Computed values

- α-SiO₂ (cristobalite) (101) functionalized with 4.9 NH₂ groups per nm², etch step (*O)SiF3 + HF(g) + NH3(g) → *OH + NH3(g) + SiF4(g) (HF breaking the last Si-O back bond, with NH3 as the proton's relay; once the site has reacted with 2 HF), lateral cell size: 1.63 nm²: HSE06-D3(BJ)//r2SCAN+rVV10 with a ωB97M-V cluster correction (remark: not checked against measurements; a better way to the gas may need less; the surface is metastable, as it has a lower form) energy cost of releasing both volatile products from the surface into the gas phase 1.13 eV